First-principles data

At the TASK on r2SCAN geometries level, ZnTe (F-43m) with In on 1.56% of the Zn sites (2.8×10²⁰ cm⁻³) (periodic array of neutral dopants, at the undoped r2SCAN+rVV10 lattice, no spin-orbit coupling) (remark: not checked against measurements) shows a computed mean position of the majority-spin In s level in the band gap with respect to the valence band top of 1.97 eV, a computed lower edge of the majority-spin In s in-gap level relative to the valence band maximum of 1.79 eV, a computed E_top of the majority-spin In s gap level − E_VBM of 2.02 eV, an electron filling of the spin-majority In s-derived gap level of 100 % and a localisation on In of the majority-spin In s defect level in the gap of 28 %.